Computed values

| crystal | space group | functional | compression modulus [GPa] |
|---|---|---|---|
| orthorhombic Cr1 N7 Ni2 Th4 | Immm | r²SCAN+rVV10 | 209 |